kermesite (Sb2OS2), vanadium on the antimony site, Wyckoff position 2i (0.04, 0.67, 0.13), at the chemical potential limit that most favours the defect; r²SCAN+rVV10 with HSE06 band edges (remark: further charges may be stable); formation energy with Fermi level at valence band top (charge +2) -0.50 eV; formation energy with Fermi level at valence band top (charge +1) 0.88 eV
Ba5SrO6 (C2/m), interstitial strontium (Sr_i), in the growth environment that most promotes this defect; r²SCAN with HSE06 band edges (remark: further charges may be stable); formation energy with Fermi level at valence band top (charge +2) -2.43 eV; formation energy with Fermi level at valence band top (charge +1) 1.04 eV
Zn3Se2S (Cc), interstitial selenium (Se_i), in the growth environment that most promotes this defect; r²SCAN with HSE06 band edges; formation energy with Fermi level at valence band top (charge +2) 1.88 eV; formation energy with Fermi level at valence band top (charge +1) 2.00 eV; formation energy with Fermi level at valence band top (charge 0) 2.54 eV; formation energy with Fermi level at valence band top (charge -2) 7.93 eV
scheelite-type ZrGeO4, chlorine on the oxygen site (Cl_O), in the growth environment that most promotes this defect; r²SCAN with HSE06 band edges; formation energy with Fermi level at valence band top (charge +1) -0.81 eV
corundum (Al2O3), phosphorus on the aluminum site (P_Al), in the growth environment that most promotes this defect; r²SCAN with HSE06 band edges (remark: further charges may be stable); formation energy with Fermi level at valence band top (charge +1) 0.48 eV
CsBa2Ta3O10 (P4/mmm), lanthanum on the barium site (La_Ba), in the growth environment that most promotes this defect; r²SCAN with HSE06 band edges (remark: further charges may be stable; Its formation energy is below zero at every Fermi level, so either the crystal takes up this defect in bulk, or a competing phase that would limit it isn't listed); formation energy with Fermi level at valence band top (charge +1) -3.81 eV; formation energy with Fermi level at valence band top (charge 0) -0.44 eV
CaWO4 (I41/a), lanthanum on the calcium site (La_Ca), in the growth environment that most promotes this defect; r²SCAN with HSE06 band edges (remark: further charges may be stable); formation energy with Fermi level at valence band top (charge 0) 0.67 eV
Aurivillius-phase Bi2W2O9 (Pbcn), bismuth antisite on the tungsten site (Bi_W), in the growth environment that most promotes this defect; r²SCAN with HSE06 band edges; formation energy with Fermi level at valence band top (charge +2) 3.17 eV; formation energy with Fermi level at valence band top (charge 0) 4.21 eV; formation energy with Fermi level at valence band top (charge -1) 4.91 eV
Ba2InTaO6 (Fm-3m), N on O's site, in the growth that favours it most; r²SCAN with HSE06 band edges (remark: further charges may be stable); formation energy with Fermi level at valence band top (charge +3) -1.13 eV; formation energy with Fermi level at valence band top (charge +2) -0.33 eV
K3Cd2SbO6 (C2/m), K on Cd's site, in the growth that favours it most; r²SCAN with HSE06 band edges (remark: further charges may be stable); formation energy with Fermi level at valence band top (charge 0) 1.49 eV
gamma-Ca2GeO4, antimony on the germanium site (Sb_Ge), in the growth environment that most promotes this defect; r²SCAN with HSE06 band edges; formation energy with Fermi level at valence band top (charge +1) -2.14 eV; formation energy with Fermi level at valence band top (charge 0) 1.36 eV; formation energy with Fermi level at valence band top (charge -1) 5.28 eV
beta-BiNbO4, niobium vacancy (V_Nb), Wyckoff position 2i (0.26, 0.67, 0.18), at the chemical potential limit that most favours the defect; r²SCAN with HSE06 band edges (remark: further charges may be stable); formation energy with Fermi level at valence band top (charge -1) 6.42 eV; formation energy with Fermi level at valence band top (charge -2) 8.08 eV; formation energy with Fermi level at valence band top (charge -3) 10.06 eV; formation energy with Fermi level at valence band top (charge -5) 11.97 eV
ZnV2O6 (Pbcn), Cl on O's site, site 8d at 0.08 0.12 0.6, in the growth that favours it most; r²SCAN with HSE06 band edges (remark: further charges may be stable); formation energy with Fermi level at valence band top (charge +1) -0.46 eV
LaY7O12 (C2/c), Ni on Y's site, site 8f at 0.22 0.25 0.72, in the growth that favours it most; r²SCAN with HSE06 band edges (remark: further charges may be stable); formation energy with Fermi level at valence band top (charge +3) -0.10 eV; formation energy with Fermi level at valence band top (charge +2) 0.42 eV; formation energy with Fermi level at valence band top (charge +1) 1.39 eV
BaMoO3(SeO3) (P21/c), interstitial O, in the growth that favours it most; r²SCAN with HSE06 band edges; formation energy with Fermi level at valence band top (charge +2) 0.44 eV
AgCd2AlO4 (I-42m), aluminum antisite on the cadmium site (Al_Cd), assuming phase equilibrium with the bulk decomposition products; r²SCAN with HSE06 band edges (remark: further charges may be stable); formation energy with Fermi level at valence band top (charge +1) -1.04 eV; formation energy with Fermi level at valence band top (charge 0) 0.30 eV
C2H10N2O6P2Zn2 (P21/c), chlorine on the oxygen site (Cl_O), Wyckoff position 4e at (0.43, 0.73, 0.2), chemical potentials fixed by the host's decomposition products; r²SCAN+rVV10 with HSE06 band edges; formation energy with Fermi level at valence band top (charge +1) -1.09 eV
Ba3Y2O6 (I4/mmm), La on Ba's site, site 2a at 0 0 0, in the growth that favours it most; r²SCAN with HSE06 band edges (remark: further charges may be stable); formation energy with Fermi level at valence band top (charge +1) -3.66 eV
double perovskite Ba2MgWO6, magnesium antisite on the tungsten site (Mg_W), in the growth environment that most promotes this defect; r²SCAN with HSE06 band edges; formation energy with Fermi level at valence band top (charge -3) 9.20 eV; formation energy with Fermi level at valence band top (charge -4) 11.57 eV
Ba2NH (R-3m), interstitial barium (Ba_i), in the growth environment that most promotes this defect; r²SCAN with HSE06 band edges; formation energy with Fermi level at valence band top (charge +2) -0.17 eV; formation energy with Fermi level at valence band top (charge +1) 1.28 eV; formation energy with Fermi level at valence band top (charge 0) 2.93 eV; formation energy with Fermi level at valence band top (charge -1) 5.12 eV; formation energy with Fermi level at valence band top (charge -2) 7.18 eV
Ba2LaTaO6 (C2/m), lanthanum antisite on the barium site (La_Ba), in the growth environment that most promotes this defect; r²SCAN with HSE06 band edges (remark: further charges may be stable); formation energy with Fermi level at valence band top (charge +1) -3.34 eV
HfO2 (Pca21), Na on Hf's site, in the growth that favours it most; r²SCAN with HSE06 band edges (remark: further charges may be stable); formation energy with Fermi level at valence band top (charge -1) 6.10 eV; formation energy with Fermi level at valence band top (charge -2) 7.36 eV; formation energy with Fermi level at valence band top (charge -3) 8.85 eV
rhombohedral YOF, interstitial yttrium (Y_i), in the growth environment that most promotes this defect; r²SCAN with HSE06 band edges; formation energy with Fermi level at valence band top (charge +1) -0.18 eV
Ti2O(PO4)2 (P-1), aluminum on the titanium site (Al_Ti), Wyckoff position 2i (0.14, 0.38, 0.31), at the chemical potential limit that most favours the defect; r²SCAN with HSE06 band edges (remark: further charges may be stable); formation energy with Fermi level at valence band top (charge 0) 1.60 eV